DFT results

When Au4I3Cl in Cmm2 is calculated with r²SCAN+rVV10, the electron m* (∥ c) is 0.39 m₀, the effective mass of electrons along the crystallographic b axis is 0.62 m₀ and the me* along a is 0.81 m₀. We ran DFT (r2SCAN) on LiSrAgGeS4 in #82 and found that its ab-plane effective electron mass is 0.52 m₀ and its electron m* (∥ c) is 0.46 m₀. When C14H10Cl2Fe2O4Si in #15 is calculated with r²SCAN+rVV10, the effective mass of electrons along the crystallographic b axis is 6.6 m₀, the electron effective mass along a direction 18° from [100] is 12 m₀ and the me* at 18° from the ab-plane normal is 14 m₀. When ZnGaAlF6 in #149 is calculated with DFT (r2SCAN), the ab-plane effective electron mass is 0.64 m₀ and the electron m* (∥ c) is 0.60 m₀. When sodium hexafluoroniobate (NaNbF6) in #148 is calculated with DFT (r2SCAN), the ab-plane effective electron mass is 33 m₀ and the electron m* (∥ c) is 25 m₀. When Tl2ZnMnBr6 in #79 is calculated with r²SCAN+U+rVV10, the ab-plane effective electron mass is 0.45 m₀ and the electron m* (∥ c) is 0.49 m₀. When RaGeTeO6 in #188 is calculated with DFT (r2SCAN), the ab-plane effective electron mass is 0.42 m₀ and the electron m* (∥ c) is 0.54 m₀. We ran r²SCAN+rVV10 on Rb8I4Br3Cl in #166 and found that its ab-plane effective electron mass is 0.38 m₀ and its electron m* (∥ c) is 0.36 m₀.